Calculated properties

SiO2 on Si(110), Si dangling bond (backed by two O and one Si) with B in place of the Si (charge 0; 1.0 Å into the amorphous SiO2 from the interface; nearest its centre are B at 0.0 Å, O at 1.4 Å and O at 1.4 Å) in a stack | PBEsol on HSE06 geometries (remark: atoms' shifts narrowly missed their lab check; one small model of the interface) | initial-state O 1s BE shift due to the defect for the atom with the lower of 2 distinct values 1.4 Å from its center: 0.34 eV | defect-induced ΔE_B(O 1s) (initial state, one atom 1.4 Å from the defect center, higher of 2 distinct values there): 0.42 eV | defect-induced initial-state Si 2p CLS of a single atom at 2.1 Å from the centre of the defect: 0.02 eV | defect-induced Si 2p XPS binding energy shift in the initial-state approximation, averaged over 2 atoms located 2.8 Å from the center of the defect: 0.17 eV | defect-induced initial-state O 1s CLS of a single atom at 3.2 Å from the centre of the defect: 0.02 eV | defect-induced initial-state O 1s CLS of a single atom at 3.3 Å from the centre of the defect: 0.06 eV
GaN(0001), 3/4 OH- and 1/4 H2O-terminated at the surface Ga atoms, reaction O-H* + AlMe3 → O-AlMe2* + CH4 (first ligand exchange), periodic surface cell, 1.05 nm² | r2SCAN+rVV10 (remark: not checked against measurements; other bonds change too; the polar slab has an unscreened field) | E_ads before reaction (negative = bound): -1.38 eV
rhodium metal in Fm-3m, no. 225, randomly distributed substitutional Ag on Rh sites, defect-to-lattice-site ratio 2.9:100 | PBEsol | density: 12.6 g/cm3 | volume change relative to the perfect crystal with the same number of lattice sites (uncertainty at least 0.5 percentage points): 0.6 %
bare Ir(111), band of the symmetric Mo-O stretch of O bonded to Ir and Mo (one mode per cell) at the reacting site after the step MoO2Cl2 → MoO2Cl* + Cl*, 1.0 nm² cell | r2SCAN+rVV10 (remark: such values missed their lab check in r2SCAN+rVV10; the product may have lower forms) | harmonic frequency ω: 811 1/cm
fluorinated (111) surface of cubic bixbyite Y2O3, 3.1 F atoms/nm², reaction Y(OCH3)* + F* + Si(CH3)3(OCH3)(g) → Y(OCH3)2* + SiF(CH3)3(g) at a top Y atom (originally bonded to 3 O and 3 F), 1.94 nm^2 surface supercell | rev-vdW-DF2//r2SCAN+rVV10 (remark: not checked against measurements) | ΔE_uptake of the ligand: 0.01 eV
gas-phase insertion Pt(CH3)3Cp + SiHCl → Pt(SiHClCH3)(CH3)2Cp | transition-state theory with Eckart tunneling on ωB97M-V//ωB97X-D3(BJ) (remark: this method missed its lab check on rates; may be far slower at low pressure; another path may be far faster) | log10(k_∞/k_coll) at 100 °C: -10.6 | log10(k_∞/k_coll) at 200 °C: -9.8 | log10(k_∞/k_coll) at 300 °C: -9.2 | log10(k_∞/k_coll) at 400 °C: -8.7
short-circuited W(110)/Hf0.5Zr0.5O2(001)/W(110) capacitor with a polar Pca2_1 film, 8 cation planes thick, ordered alloy, bcc W strained to fit the film, abrupt single-domain model, polarization counted from cubic fluorite, with Mg in place of all the outermost cations and 1 O removed for each outermost cation at its top interface, polarized toward the top interface | r2SCAN+rVV10 (remark: not checked against measurements; the film became distorted at an interface) | top-contact Schottky barrier for electrons minus that of the stoichiometric contact: 0.29 eV
gaseous ScEt3⁺, doublet, cation of: triethylscandium | ωB97X-D3(BJ) | net atomic charge of scandium in the Hirshfeld scheme: 0.60 e | least positive Hirshfeld charge on one ethyl ligand: -0.01 e | most positive Hirshfeld charge on one ethyl ligand: 0.41 e | Hirshfeld spin population on the Sc atom: 0.12 | lowest Hirshfeld spin population on one ethyl ligand: 0.01 | highest Hirshfeld spin population on one ethyl ligand: 0.86
(110) surface of germanium with one H atop every top-layer Ge atom, etch step Cl2(g) → Cl (on a further Ge) + Cl (on the site's own Ge and its neighbour Ge), with the surface's Ge-Ge and Ge-Ge parted (the first reaction of Cl2 near the Ge-Ge back bond of (*Ge)(*GeH)2GeCl), 1.36 nm^2 surface supercell | HSE06-D3(BJ)//r2SCAN+rVV10 (remark: r2SCAN+rVV10 missed its lab check on barriers; another bond may react more easily) | ΔE‡ relative to the adsorbed state: 0.82 eV | E_TS relative to the separated reactants: 0.55 eV | reverse barrier: 1.25 eV | overall barrier (largest rise from any state to a later one): 0.82 eV
low-cristobalite SiO2(101) (single-silanol coverage: 4.9 nm⁻²), band of the rock of CH3 bonded to Al (5 modes per cell) at the reacting site after the step O-SiMe3* + Al2Me6 → O-Al2Me5* + SiMe4 (earlier: SiMe3(NMe2) binds at O-H and loses NMe2 as HNMe2), supercell cross-section 1.6 nm² | PBEsol (remark: not checked against measurements; the product may have lower forms; less sure, as it couples to atoms that were held; rough, from few k-points) | IR band intensity per simulation cell (sum over both field directions parallel to the surface): 110 km/mol
gaseous Co(CO)2(NO)(NH3), name: amminedicarbonyl(nitrosyl)cobalt | ωB97M-V//ωB97X-D3(BJ) (remark: not checked against measurements; unsure, as CCSD(T) disagrees; spin-contaminated) | adiabatic IP: 6.61 eV | vertical electron detachment energy of the weakly bound anionic fragment complex: 2.18 eV
Zn–O bond scission in Zn(OH)(H2O)2–OSn(OH)3 by the OH⁻ ion in water (cluster model of In-, Ga-, Zn- or Sn-based oxides like IGZO or ITO), 3 additional explicit water molecules, 1 M etchant, hydrolysis | ωB97M-V/C-PCM//B3LYP-D4 (remark: this method missed its lab check; the change with temperature is unreliable; the metal has fewer neighbors than in many solids, so may react far more easily than its film; the metal may hold too few waters; ωB97M-V's barriers on metals are below measured ones; forms with a further bridge, which can be much lower, were left out) | log10 of the Eyring rate constant per bond (s⁻¹) at 80 °C and 1 M etchant: 5.7
intermediate of the gas-phase ligand exchange TaI5 + Al(N(CH3)2)3 → Ta(N(CH3)2)I4 + Al(N(CH3)2)2I, S = 0, new bonds formed and old bonds not yet broken | r2SCAN-D4//ωB97X-D3(BJ) (remark: not checked against measurements) | ΔH(298 K) relative to separated reactants: -94.6 kJ/mol
Mg_Nb in a-Ni60Nb40, site-averaged | PBEsol on r2SCAN geometries (remark: the same calculation in r2SCAN missed its lab check; a learned potential made the glass; only 2 sites gave a value; sites were chosen for an easy hop of the host's atom) | vacancy-hop activation energy relative to Nb self-diffusion (migration barrier difference minus binding energy): -0.51 eV
In-Zn-O in the amorphous phase (In:Zn at. ratio 1:5), In atom (bonded to 5 O; 2.05 Å from the defect) at an O vacancy (charge +2; the missing O was bonded to 1 In and 2 Zn; nearest metals In at 2.1 Å, Zn at 2.3 Å, Zn at 2.4 Å, Zn at 3.1 Å and Zn at 3.1 Å) | LAK on r2SCAN geometries (remark: such values missed their lab check, which had only other elements; a learned potential made the glass) | ¹¹⁵In NQCC (C_Q): 234 MHz
disilicon dinitride oxide in Cmc21, no. 36, cobalt atom occupying a silicon lattice site, charge -1, spin 2, about C1 symmetry, nucleus: O with 1 Si at 1.59 Å and 1 Co at 1.79 Å, 1.79 Å from the atom with the most spin | r2SCAN on HSE06 geometries (remark: in a test radical the isotropic part was over 25% off the all-electron value) | a_iso(¹⁷O): -22.5 MHz | uniaxial hyperfine constant b of the oxygen-17 nucleus (A∥ = a + 2b): -3.00 MHz
IrSi in Pnma, dissolved Cu, rich limits set by the pure elements or spontaneous vacancies, ignoring other compounds | PBEsol on r2SCAN geometries (remark: the same calculation in r2SCAN missed its lab check; this route is in doubt) | activation energy for Ir-vacancy-mediated diffusion at equilibrium under Ir-rich conditions, referenced to the most stable site: 4.90 eV | Si-rich equilibrium activation enthalpy of diffusion via V_Ir, with its most stable site as the zero of energy: 3.44 eV
gaseous PtBr4, name: platinum tetrabromide | G0W0@ωB97X-D3(BJ)//ωB97X-D3(BJ) (remark: not checked against measurements; a ground state's spin is unsure) | E_B of occupied level 1 (numbered from the HOMO, degenerate levels grouped): 9.7 eV | E_B of occupied level 2 (numbered from the HOMO, degenerate levels grouped): 9.9 eV | E_B of occupied level 3 (numbered from the HOMO, degenerate levels grouped): 10.1 eV | E_B of occupied level 4 (numbered from the HOMO, degenerate levels grouped): 10.5 eV | E_B of occupied level 5 (numbered from the HOMO, degenerate levels grouped): 10.6 eV | E_B of occupied level 6 (numbered from the HOMO, degenerate levels grouped): 10.9 eV
tungsten in Im-3m, no. 229, ordered alloy with calcium at a site fraction x = 1/16 on the tungsten sublattice, charge-neutral W15Ca cell with Pm-3m symmetry | r²SCAN | average lattice parameter a referred to the host unit cell: 3.186 Å
OH-terminated m-ZrO2(-111) (4.5 bridging OH nm⁻²), F atom (bonded to C; one of 2 alike) of intact adsorbed hexafluorobutadiene, adsorption density 0.75 nm⁻² | PBEsol ΔSCF on r2SCAN+rVV10 geometries (remark: not checked against measurements) | gas-phase-referenced F 1s CLS (C4F6, F bonded to C, F–C 1.31 Å): -1.73 eV
interstitial H near the interface of HfO2 on GaN(0001), 0.1 Å into the GaN from interface 2, the N face, (000-1), of GaN against HfO2, bonded to 1 N at charge +1, bonded to 2 Hf at charge -1, Fermi level at the VBM of GaN, against H2 molecules | r²SCAN (remark: one site in one model; not checked against measurements) | formation energy for a defect charge of +1: -2.04 eV | formation energy for a defect charge of -1: 2.49 eV
In-Ga-O in the amorphous phase (In:Ga at. ratio 2:1), O atom (bonded to 2 In and 1 Ga; 2.89 Å from the defect) at an O vacancy holding two H (charge 0; as two H on metals; the missing O was bonded to 2 In and 1 Ga; nearest metals Ga at 1.9 Å, In at 2.0 Å, In at 2.1 Å, In at 3.4 Å and In at 3.8 Å) | LAK on r2SCAN geometries (remark: such values missed their lab check; a learned potential made the glass; the structure isn't a minimum in HSE06; includes a lasting rearrangement of the glass) | ¹⁷O C_Q: -4.36 MHz
a-HfO2 (6.7 F/nm²), surface Hf atom (bonded to 3 O and 4 F, and to N of the adsorbate; 2.7 Å below the adsorbate-free surface's top heavy atom) beside intact adsorbed N2, adsorption density 0.84 nm⁻² | PBEsol ΔSCF on r2SCAN+rVV10 geometries (remark: its lab check passed, but had no case like this; one small patch, and a learned potential made the glass; the surface is metastable, as it has a lower form; less sure for a transition metal in a compound) | Hf 4f7/2 chemical shift referenced to the substrate's own Hf 4f7/2 line: 0.88 eV
Ga-Zn-O in the amorphous phase (Ga:Zn at. ratio 2:1), O vacancy holding one H (charge 0; as H on metal; the missing O was bonded to 2 Ga and 1 Zn; nearest metals Ga at 1.8 Å, Ga at 1.9 Å, Zn at 3.3 Å, Ga at 3.3 Å and Ga at 3.3 Å) | HSE06 (remark: not checked against measurements; a learned potential made the glass; the structure isn't a minimum in HSE06; it may ionize in a larger cell) | energy above the average of the two neighbouring charge states (positive values indicate a form that is never stable): 1.17 eV